DFT results

With PBEsol, we obtain for W2Rh3Zn (P4/mmm, no. 123) an elastic tensor component C33 of 363.0 GPa, an elastic tensor component C44 of 164.0 GPa, an unscreened plasma energy averaged over polarisation directions of 6.244 eV, an ωp (basal plane) of 6.590 eV, an unscreened plasma frequency along c of 5.489 eV and a ρ0λ averaged over transport directions of 8.214 10⁻¹⁶ Ω m².
Calculations on LaIr3Pt2 (P6/mmm, no. 191) with HSE06 yield an elastic tensor component C33 of 448.4 GPa, an elastic tensor component C44 of 115.1 GPa, a νH of 0.304, an isotropic aggregate VP of 4.639 km s⁻¹, a polycrystalline transverse sound velocity of 2.462 km s⁻¹ and an elastic Debye temperature θD of 313.4 K.
With PBE0+SOC, we obtain for ordered ZnHf0.5Ti0.5O3 (R3, no. 146) an elastic tensor component C33 of 294.2 GPa, an elastic tensor component C44 of 83.06 GPa, a νH of 0.314, an isotropic aggregate VP of 6.805 km s⁻¹, a polycrystalline transverse sound velocity of 3.545 km s⁻¹ and an elastic Debye temperature θD of 533.5 K.
Calculations on SrAl2S4 (I422) with PBEsol yield an elastic tensor component C33 of 127.0 GPa, an elastic tensor component C44 of 25.10 GPa, a νH of 0.241, an isotropic aggregate VP of 5.099 km s⁻¹, a polycrystalline transverse sound velocity of 2.980 km s⁻¹ and an elastic Debye temperature θD of 347.2 K.
Calculations on Sn2NiF6 (P-3, no. 147) with rVV10 yield an elastic tensor component C33 of 61.74 GPa, an elastic tensor component C44 of 21.62 GPa, a maximum site-projected spin moment of 1.675 μB, a νH of 0.278, an isotropic aggregate VP of 3.643 km s⁻¹ and a polycrystalline transverse sound velocity of 2.019 km s⁻¹.
With PBEsol, we obtain for Sc2Si (I4/mcm, no. 140) an elastic tensor component C33 of 110.9 GPa, an elastic tensor component C44 of 63.27 GPa, a νH of 0.290, an isotropic aggregate VP of 6.569 km s⁻¹, a polycrystalline transverse sound velocity of 3.574 km s⁻¹ and an elastic Debye temperature θD of 439.2 K.
Calculations on CaAu2GaAl (I-4m2, no. 119) with PBEsol yield an elastic tensor component C33 of 132.2 GPa, an elastic tensor component C44 of 30.58 GPa, an unscreened plasma energy averaged over polarisation directions of 6.327 eV, an ωp (basal plane) of 6.654 eV, an unscreened plasma frequency along c of 5.615 eV and a ρ0λ averaged over transport directions of 10.11 10⁻¹⁶ Ω m².
With HSE06, we obtain for BaZn2GeGa (I4mm) an elastic tensor component C33 of 93.09 GPa, an elastic tensor component C44 of 54.59 GPa, a νH of 0.187, an isotropic aggregate VP of 4.220 km s⁻¹, a polycrystalline transverse sound velocity of 2.620 km s⁻¹ and an elastic Debye temperature θD of 306.7 K.
With PBEsol, we obtain for K6S2Se (I4/mmm, no. 139) an elastic tensor component C33 of 34.39 GPa, an elastic tensor component C44 of 8.52 GPa, a νH of 0.286, an isotropic aggregate VP of 3.958 km s⁻¹, a polycrystalline transverse sound velocity of 2.167 km s⁻¹ and an elastic Debye temperature θD of 221.5 K.
With PBEsol, we obtain for ZrNi6Si4 (P-6m2, no. 187) an elastic tensor component C33 of 328.7 GPa, an elastic tensor component C44 of 102.1 GPa, a νH of 0.315, an isotropic aggregate VP of 6.772 km s⁻¹, a polycrystalline transverse sound velocity of 3.522 km s⁻¹ and an elastic Debye temperature θD of 513.2 K.
Calculations on ordered Al0.5In0.5WO4 (P-3m1, no. 164) with PBEsol yield an elastic tensor component C33 of 36.00 GPa, an elastic tensor component C44 of 19.35 GPa, a νH of 0.252, an isotropic aggregate VP of 3.794 km s⁻¹, a polycrystalline transverse sound velocity of 2.184 km s⁻¹ and an elastic Debye temperature θD of 285.2 K.
With PBEsol, we obtain for Ti4Mn (I4/m, no. 87) an elastic tensor component C33 of 269.9 GPa, an elastic tensor component C44 of 38.82 GPa, a νH of 0.334, an isotropic aggregate VP of 6.078 km s⁻¹, a polycrystalline transverse sound velocity of 3.035 km s⁻¹ and an elastic Debye temperature θD of 410.4 K.